ordered Sc0.75Al0.25N [Pm-3m, cubic] / r2SCAN meta-GGA (remark: without LO-TO splitting) / highest optical phonon frequency at Γ 579 1/cm